When AlAs2Ga2Sb (space group #119) is calculated with PBEsol (remark: doubtful: the gap is so narrow that the bands may be inverted), the electron effective mass is 0.03 electron masses. We ran PBEsol on Ba2O6PbZr (space group #123) and found that its calculated smallest direct gap is 0.905 eV. We ran PBE on AlInO4Zn (space group #74) (under +1.12% shear between [100] and [001]) and found that its energy relative to the unstrained cell is 0.433 meV/atom and its shear stress is 1.073 GPa. We ran PBE+D3(BJ) on ClNbSb (space group #160) and found that its mean Fermi velocity is 4.515 10⁵ m/s. When Cd8Se5Te3 (space group P3m1) (-3% biaxial strain in the (0001) plane) is calculated with Stillinger-Weber (force field), the energy relative to the unstrained cell is 16.34 meV/atom and the mean in-plane stress, positive in tension is -2.975 GPa. We ran PBEsol on B2CSiZn (space group #31) (under 3 GPa) and found that its density of states within about 0.2 eV of the Fermi level is 0.127 states/eV per atom. When BaGa2O7V2 (space group #1) is calculated with PBE+U, the magnetic moment is 0.33 μB per atom. When ordered MoSe0.5Te1.5 (space group #156) ((0001) in-plane biaxial strain of +1.5%) is calculated with LDA, the calculated smallest direct gap is 0.719 eV. We ran r²SCAN on dipotassium chromate (K2CrO4) (space group #63) (in the unit cell of Ag2CrO4) and found that its lowest optical phonon at the zone centre (negative if imaginary) is -171.6 cm⁻¹. When NbReS4 (space group #187) (under 0.5 GPa) is calculated with rev-vdW-DF2, the volume is 18.1 Å³ per atom. We ran RPBE on Co5Zn8 (space group #217) and found that its magnetic moment is 0.47 μB per atom. We ran PBE+D3(BJ) on Al4Se3S (space group P3m1) (+1.6% biaxial strain in the (0001) plane, other dimensions held) and found that its mean distance to the nearest neighbour is 2.435 Å, its shortest distance from Se to its first shell of neighbours is 2.457 Å and its longest distance from Se to its first shell of neighbours is 2.457 Å. When Ag3Cu3Sn2 (space group #6) ((001) in-plane biaxial strain of -3%) is calculated with PBE+D3(BJ), the density of states within about 0.2 eV of the Fermi level is 0.255 states/eV per atom. When BCoNi (space group #69) is calculated with PBE, the density is 8.150 g/cm³, the mean distance to the nearest neighbour is 2.125 Å, the lattice constant a is 4.215 Å, the lattice constant b is 7.020 Å, the lattice constant c is 7.075 Å and the mean distance from the Ni site to its 15 nearest neighbours is 2.464 Å. We ran r²SCAN+D3(BJ) on ordered In0.75Ga0.25N (space group #6) and found that its calculated band gap is 0.36 eV. We ran PBEsol on H3MgSn (space group #63) and found that its lattice constant a is 3.866 Å, its lattice constant b is 12.85 Å, its lattice constant c is 4.841 Å, its density is 4.034 g/cm³, its mean distance to the nearest neighbour is 2.016 Å and its shortest distance from Sn to its first shell of neighbours is 2.189 Å.